| Compound | Symmetry | System | Theory | Remark | Result |
|---|---|---|---|---|---|
| In-doped wurtzite Al$_{0.75}$Sc$_{0.25}$N with In on 4.17% of cation sites | - | stress-free, one quasi-random Al34Sc12In2N48 cell | r²SCAN+rVV10 | this method missed its lab check | optical permittivity perpendicular to c 4.88; optical permittivity along c 5.10 |
| amorphous Si3N4 with 4.3 NH2 and 4.3 NH per nm² | - | reaction Ru(tmm)(CO)3 → Ru(tmm)(CO)2* + CO (Ru(tmm)(CO)3 = tricarbonyl(trimethylenemethane)ruthenium) at a full inhibitor layer of butyltrihydroxysilane (bound by Si(nBu)(OH)3 + NH2* → SiC4H11O3* + NH3; 3.4 per nm²), less one molecule per cell,, 1.16 nm² cell, gas at 10 Pa | transition-state theory on HSE06-D3(BJ)//r²SCAN+rVV10 | not checked against measurements; its edge-sharing tetrahedra may be unusually reactive; one patch of a glass that a learned potential made; the reference layer relaxed to a lower form; the slab has a lower form; with estimated vibrations | log10 of the net rate per site in s⁻¹, ignoring competing reactions (150 °C) -20.0; log10 of the net rate per site in s⁻¹, ignoring competing reactions (250 °C) -16.3; log10 of the net rate per site in s⁻¹, ignoring competing reactions (350 °C) -13.7 |
| 3-layer stack of InSe in AbbA BccB CbbC stacking | - | sites lettered from the bottom, anions in capitals | optB86b-vdW | not checked against measurements | valence band maximum relative to the vacuum above -5.696 eV; conduction band minimum relative to the vacuum above -4.885 eV |
| the gas-phase ion-pair formation e⁻ + AlMe(acac) → Al(acac)⁺ + CH3⁻ + e⁻ | - | acac: acetylacetonato | PBE0-D3(BJ)//ωB97X-D3(BJ) | not checked against measurements | thermochemical threshold energy at 0 K 8.74 eV |
| CH$_{3}$N(C)CHCN(CH$_{2}$)CH$_{3}$/Co(0001) | - | - | RPBE//rev-vdW-DF2 | the same calculation in rev-vdW-DF2 missed its lab check | formation energy (against CH4(g), NH3(g) and H2(g)) 9.84 eV |
| a-Al$_{2}$O$_{3}$ (7.2 OH/nm²) | - | reaction [C5HF6O2]* + MoO2Cl2 → Cl* + [C5HF6O2]MoO2Cl at a full inhibitor layer of hexafluoroacetylacetone (enol) (bound by Hhfac + OH* → C5HO2F6* + H2O; 2.7 per nm²), less one molecule per cell,, 1.11 nm² cell, gas at 10 Pa | transition-state theory on optB88-vdW//r²SCAN+rVV10 | not checked against measurements; from a constrained structure, not a true saddle; one patch of a glass that a learned potential made; the constraint may raise the top; the products lie above the transition state; the slab has a lower form; with estimated vibrations | log10 of the net rate per site in s⁻¹, ignoring competing reactions (250 °C) -9.1; log10 of the net rate per site in s⁻¹, ignoring competing reactions (400 °C) -7.6; log10 of the net rate per site in s⁻¹, ignoring competing reactions (550 °C) -6.7 |
| N_Te–V_Te complex with both defects in the same Te plane of free-standing monolayer 2H-MoTe$_{2}$ | - | - | HSE06 hybrid DFT | such sites, shapes and spins missed their lab check | net spin moment (charge +1) 2 μB; distance from the N atom to its nearest neighbour, Mo (charge +1) 1.85 Å; Bader charge of the N atom (charge +1) -1.21 e; net spin moment (charge 0) 1 μB; distance from the N atom to its nearest neighbour, Mo (charge 0) 1.89 Å; Bader charge of the N atom (charge 0) -1.22 e |
| substitutional Nd on the Al site at the 180° domain wall lying in the (10-10) plane of wurtzite AlN | - | the zigzag inversion boundary IDB*, charge 0, one defect per 93 Å² of wall, wall moving held flat | r²SCAN+rVV10 | not checked against measurements | barrier for the wall to step through the defect (easier direction) 3.408 eV; barrier for the wall to step through the defect (harder direction) 3.469 eV; highest overall climb for the wall to pass the defect (easier direction) 3.531 eV; highest overall climb for the wall to pass the defect (harder direction) 3.575 eV; barrier for the same area of wall without the defect 3.109 eV |
| P21/c Hf$_{0.5}$Zr$_{0.5}$O$_{2}$ co-doped with 6.25% Sc on the cation sublattice and 3.12% F on the anion sublattice | - | stress-free, one quasi-random Hf15Zr15Sc2O62F2 cell | HSE06 hybrid DFT | not checked against measurements | theoretical band gap (counting any defect levels) 5.50 eV |
| bare Mo(110) | - | ordered monolayer of the carboxylic acid C5H10O2 (R-COOH → RCOO* + ½ H2, R = butyl), 4.09 molecules per nm², 2 per cell | optB88-vdW on rev-vdW-DF2 geometries | not checked against measurements; a carboxylate has bent over, and binds through its carbon too | reaction energy per molecule (from the uncoated surface and the gas, negative if favourable) -2.72 eV |
| isolated neutral H–W diatomic system | - | lowest electronic state found, relative to the separate atoms | scalar-relativistic r²SCAN | not checked against measurements; lacks spin-orbit coupling, which matters here | interaction energy (1 Å apart) 7.801 eV; interaction energy (1.1 Å apart) 3.587 eV; interaction energy (1.2 Å apart) 0.869 eV; interaction energy (1.3 Å apart) -0.859 eV; interaction energy (1.4 Å apart) -1.916 eV |
| zinc-blende GaP | F-43m | W on Ga's site, in its lowest form at each charge | HSE06 hybrid DFT | not checked against measurements | relaxation volume (charge 0) 2.3 Å³; slope of the formation energy with tensile biaxial strain in the (001) plane (charge 0, minimum over orientations) -23 meV/%; slope of the formation energy with tensile biaxial strain in the (001) plane (charge 0, maximum over orientations) 3 meV/%; slope of the formation energy with tensile strain under uniaxial stress along [110] (charge 0, minimum over orientations) -11 meV/%; slope of the formation energy with tensile strain under uniaxial stress along [110] (charge 0, maximum over orientations) 2 meV/% |
| a-SiO$_{2}$ (4.1 OH/nm²) | - | reaction [CHO2]* + Ru(EtCp)2 → EtCp* + [CHO2]Ru(EtCp) (Ru(EtCp)2 = bis(ethylcyclopentadienyl)ruthenium) at a full inhibitor layer of HCOOH (bound by HCOOH + OH* → CHO2* + H2O; 4.1 per nm²), 1.45 nm² cell, gas at 10 Pa | transition-state theory on rev-vdW-DF2//r²SCAN+rVV10 | not checked against measurements; one patch of a glass that a learned potential made; the slab has a lower form; with estimated vibrations | Arrhenius activation energy of desorption of the gaseous product (250 °C) 0.94 eV; log10 of the rate constant of desorption of the gaseous product in s⁻¹ (250 °C) 9.9 |
| monoclinic ordered Ga$_{0.125}$Al$_{0.875}$N | Cm | As$_\text{Al}$, an ordered alloy, on the 2a site with 4 N neighbours at a mean 1.90 Å | HSE06 hybrid DFT | a further charge may be stable | highest stable charge 2 e; lowest stable charge -2 e |
| cubic CsHgBr$_{3}$ | Pm-3m | r2SCAN structure | HSE06 + Boltzmann transport with a constant mean free path | not checked against measurements; without dispersion, so weakly bound layers or chains may lie too far apart; its Fermi surface is small, so slight doping could change this greatly | transverse orbital magnetoresistance Δρ/ρ (averaged over three axes, with field times mean free path at 100 T nm) 4.3 %; transverse orbital magnetoresistance Δρ/ρ (averaged over three axes, with field times mean free path at 1000 T nm) 100 %; longitudinal orbital magnetoresistance Δρ/ρ (averaged over three axes, with field times mean free path at 100 T nm) 0.19 %; longitudinal orbital magnetoresistance Δρ/ρ (averaged over three axes, with field times mean free path at 1000 T nm) 0.70 % |
| the gas-phase protolysis GeH4 + HI → GeH3I + H2 | - | - | ωB97X-D3(BJ) | - | Ge-I distance (new bond in the first product) 2.49 Å; Ge-I Mayer bond order (new bond in the first product) 1.04; Hirshfeld charge on the Ge in the first product 0.27 e; H-H distance (new bond in the second product) 0.76 Å; H-H Mayer bond order (new bond in the second product) 1.00 |
| amorphous phase of InGaZnO$_{4}$ (3 K/ps quench) | - | O atom (bonded to 2 In and 1 Ga; 2.87 Å from the defect) at an O vacancy (charge +2; the missing O was bonded to 2 Ga and 2 Zn; nearest metals Ga at 2.1 Å, Zn at 2.2 Å, Zn at 2.3 Å, Ga at 2.3 Å and In at 3.4 Å) | r2SCAN meta-GGA | such values missed their lab check; a learned potential made the glass | quadrupole coupling C_Q of ¹⁷O 4.59 MHz; field-gradient asymmetry η 0.32 |
| bare W(110) slab | - | reaction Mo(NtBu)2(NMe2)2 → Mo(NtBu)2(NMe2)* + NMe2* (Mo(NtBu)2(NMe2)2 = bis(tert-butylimido)bis(dimethylamido)molybdenum) at a full inhibitor layer of bis(dimethylamino)dimethylsilane (bound by SiMe2(NMe2)2 → SiC4H12N* + C2H6N*; 1.3 per nm²), less one molecule per cell,, 1.48 nm² cell | optB88-vdW//r²SCAN+rVV10 | not checked against measurements; the inhibitors move aside, over an unknown barrier | reaction energy (from the separated reactants to the adsorbed products) -3.57 eV |
| isolated neutral He–V diatomic system | - | lowest electronic state found, classical scattering by the repulsive part of the potential, by centre-of-mass energy | scalar-relativistic LDA | not checked against measurements | momentum-transfer cross section (at 100 eV) 1.21 Å²; momentum-transfer cross section (at 300 eV) 0.568 Å²; momentum-transfer cross section (at 1000 eV) 0.217 Å²; momentum-transfer cross section (at 3000 eV) 0.0697 Å² |
| gas-phase reaction HfCp2Cl2 + Si(OH)(NH2)3 → Hf(OSi(NH2)3)Cp2Cl + HCl | - | second reactant: a molecular model of a silanol on nitride; surface modeled: silicon nitride | transition-state theory with Eckart tunneling on r²SCAN-D4//ωB97X-D3(BJ) | not checked against measurements; overstated, as the saddle lies below the reactants | log10 of the rate constant in cm³ molecule⁻¹ s⁻¹ (100 °C, high-pressure limit) -15.8; log10 of the rate constant in cm³ molecule⁻¹ s⁻¹ (200 °C, high-pressure limit) -16.0; log10 of the rate constant in cm³ molecule⁻¹ s⁻¹ (300 °C, high-pressure limit) -16.1; log10 of the rate constant in cm³ molecule⁻¹ s⁻¹ (400 °C, high-pressure limit) -16.1 |
| oxygen interstitial (O_i) in a-In-Ga-Zn-O with In:Ga:Zn = 3:1:1 | - | at a site where it rests at charge 0 as a peroxide ion, with O bonded to Ga at 1.89 Å, In at 2.23 Å, and O bonded to Zn at 2.03 Å, In at 2.24 Å | DD-PBE0 | a learned potential made the glass; not checked against measurements, and a related check on crystals missed; a single hole may be bound too weakly; one site in one model | effective correlation energy U -1.29 eV |
| the gas-phase reaction Si(CH3)3(N(C(CH3)(NCH(CH3)2))(CH(CH3)2)) → Si(CH3)3(N(C(CH3)(NCHCH3))(CH(CH3)2)) + CH3 | - | - | a collision-limit estimate on r²SCAN-D4//PBE0-D3(BJ) with Lindemann falloff | not checked against measurements | log10 of an upper bound on the rate constant in s⁻¹ (300 °C, in 100 Pa of N2) -4.5 |
| gas-phase reaction P(OH)3 → P(OH)2 + OH | - | - | a collision-limit estimate on CCSD(T)//PBE0-D3(BJ) | not checked against measurements | log10 of an upper bound on the high-pressure rate constant in s⁻¹ (200 °C) -29.9; log10 of an upper bound on the high-pressure rate constant in s⁻¹ (300 °C) -21.5; log10 of an upper bound on the high-pressure rate constant in s⁻¹ (400 °C) -15.5 |
| bismuth-doped HfO$_{2}$, monoclinic P21/c polymorph, 6.25% cation-site substitution, 1.56% of O sites vacant as compensation | - | stress-free, one quasi-random Hf30Bi2O63 cell | HSE06 hybrid DFT | not checked against measurements | theoretical band gap (counting any defect levels) 3.69 eV |
| m-zirconium dioxide | - | Ta$_\text{Zr}$, in its lowest form at each charge | r2SCAN meta-GGA | the supercell may bias an open shell's anisotropy; not checked against measurements | slope of the formation energy with tensile biaxial strain in the (001) plane (charge 0) 62 meV/%; slope of the formation energy with tensile strain under uniaxial stress along [100] (charge 0) 11 meV/% |
| polar orthorhombic (Pca21) Hf0.5Zr0.5O2 with Ce on 6.25% of the cation sites | - | (001) film at -2% biaxial strain, one quasi-random Hf15Zr15Ce2O64 cell, uniform polarization reversal through the tetragonal structure | DFT-LDA | the same calculation in r2SCAN+rVV10 missed its lab check; real films switch at far lower fields | intrinsic coercive field from the path's steepest slope (forward) 11.7 MV/cm; intrinsic coercive field from the path's steepest slope (backward) 10.6 MV/cm |
| near-interfacial V_O in an amorphous Al$_{2}$O$_{3}$/InGaZnO$_{4}$ bilayer, both layers amorphous | - | 1.4 Å into the amorphous Al2O3 from interface 2, total charge +1, reaction: H in the O vacancy → the vacancy + H on a nearby anion | r²SCAN + transition-state theory with a kT/h prefactor | one path at one site in one model; the products have a lower arrangement; not checked against measurements | log10 of the zero-point-corrected reverse rate per second (at 125 °C) 0.9; log10 of the zero-point-corrected reverse rate per second (at 400 °C) 6.0 |
| silicon-alloyed rutile TiO$_{2}$ containing 1 Si in place of Ti per 8 formula units | - | (110) film at +2% biaxial strain, space group P1 | GGA-PBEsol | not checked against measurements; for one orientation of the dopants | lowest zone-center optical phonon (24-atom cell, no LO-TO splitting) 34 cm-1; highest zone-center optical phonon (24-atom cell, no LO-TO splitting) 796 cm-1 |
| CNH* → NH* + C* on Al/Sc-terminated Al$_{3}$Sc(111) | - | - | harmonic transition-state theory on optB88-vdW//rev-vdW-DF2 | the same calculation in rev-vdW-DF2 missed its lab check on barriers | log10 of the forward rate constant in s⁻¹ (200 °C) 10.4; log10 of the forward rate constant in s⁻¹ (300 °C) 10.9; log10 of the forward rate constant in s⁻¹ (400 °C) 11.2 |
| gas-phase reaction Zr(OMe)4 + NH3 → Zr(NH2)(OMe)3 + MeOH | - | - | ωB97M(2)//PBE0-D3(BJ) | not checked against measurements | reaction enthalpy at 298 K 78.9 kJ/mol |
| Ga interstitial in hydrogenated amorphous silicon (a-Si:H, 10 at.% H) | - | charge +1, mean over cells' lowest sites | r2SCAN meta-GGA | a learned potential made the glass | net spin moment 0 μB |
| MoO$_{2}$Cl$_{2}$ on TiN(111) capped by 1 ML O in the N lattice sites of the next layer | - | coverage 1.08 per nm², intact | r²SCAN+rVV10 | an idealized termination; a bond of the surface opens | net Bader charge on the adsorbate -0.55 e; work function change on adsorption 0.04 eV; magnitude of the adsorbate's Hirshfeld spin moment 0.93 μB |